First-principles data

* YZnSn (P6₃/mmc): r²SCAN+D3(BJ)-ATM+SOC near-Fermi-level density of states (DOS, window half-width ≈ 0.4 eV) 0.174 states/eV per atom
* Ni₃Ag₃Sn₂ (Pmm2): DFT-PBEsol near-Fermi-level density of states (DOS, window half-width ≈ 0.4 eV) 0.609 states/eV per atom
* Sc5ZrRu6 (C2/m), Ti substituting for Sc (site 3 of 3), 1 in 10: r²SCAN+SOC near-Fermi-level density of states (DOS, window half-width ≈ 0.4 eV) 0.713 states/eV per atom
* Ti₂Se₅S (Pm): GFN1-xTB (tight binding) near-Fermi-level density of states (DOS, window half-width ≈ 0.4 eV) 0.533 states/eV per atom
* Zr₂V₃Ir (R-3m), Mo(V) defect, 1/12 substitution: TM (remark: doubtful: the average over energy may be far from the value at the Fermi level itself, and can even change the other way) near-Fermi-level density of states (DOS, window half-width ≈ 0.4 eV) 0.836 states/eV per atom
* SrHf3N4 (P63/mmc), neutral N interstitial, 48-atom cell: DFT-r2SCAN near-Fermi-level density of states (DOS, window half-width ≈ 0.4 eV) 0.212 states/eV per atom
* Pt2Ge (I4/mmm), Sb substituting for Ge, 1 in 8: DFT-r2SCAN near-Fermi-level density of states (DOS, window half-width ≈ 0.4 eV) 0.267 states/eV per atom
* Ta8Ir8Al15Pb (I4mm): DFT (LDA) near-Fermi-level density of states (DOS, window half-width ≈ 0.4 eV) 0.313 states/eV per atom
* HfTaS₂Se₂ (P3m1): optB88-vdW near-Fermi-level density of states (DOS, window half-width ≈ 0.4 eV) 0.352 states/eV per atom
* Ti₂MoRu (P4/mmm), V(Ti)⁰ defect, supercell of 32 atoms: DFT-HSE06 near-Fermi-level density of states (DOS, window half-width ≈ 0.4 eV) 0.589 states/eV per atom
* Zr4Ti2BSb2 (Amm2): DFT-r2SCAN near-Fermi-level density of states (DOS, window half-width ≈ 0.4 eV) 0.463 states/eV per atom, excess enthalpy over a mechanical mixture of P-62m Ti₆BSb₂ and P-62m Zr₆BSb₂ -25.37 meV atom⁻¹
* Eu₂ZnCu₃Ga₄ (Cm): DFT-PBEsol near-Fermi-level density of states (DOS, window half-width ≈ 0.4 eV) 1.677 states/eV per atom, degree of spin polarisation around E_F 71.34 %, maximum local spin moment 6.699 Bohr magnetons, excess enthalpy over a mechanical mixture of P4/nmm EuCu₂Ga₂ and P4/nmm EuZn₂Ga₂ -0.922 meV atom⁻¹
* NiBi₂ (110) surface (Pa-3), 9.2 Å thin film: DFT-PBEsol near-Fermi-level density of states (DOS, window half-width ≈ 0.4 eV) 0.586 states/eV per atom
* Mo (Im-3m), Pd substituting for Mo, 1 in 32: DFT-PBEsol (remark: doubtful) near-Fermi-level density of states (DOS, window half-width ≈ 0.4 eV) 0.694 states/eV per atom
* RuAl₅ (I4/mcm): DFT-r2SCAN near-Fermi-level density of states (DOS, window half-width ≈ 0.4 eV) 0.420 states/eV per atom
* γ-pentaniobium trisilicide, Sb(Si) defect, 1/12 substitution: rMS-RPBEl near-Fermi-level density of states (DOS, window half-width ≈ 0.4 eV) 0.598 states/eV per atom